LiFeI4 [I-4] / PBEsol / magnetization M 0.00 μB per atom